Calculated properties

Crystal & Space group & System & Method & Density of states within about 0.2 eV of the Fermi energy [states/eV per atom] \\
\hline
tungsten disilicide & - & slab cut parallel to the (001) plane, t ≈ 8 Å, outermost Si atoms replaced with Ge & DFT (PBEsol) & 0.583 \\
NbS2 & P63/mmc & - & DFT-LDA & 0.847 \\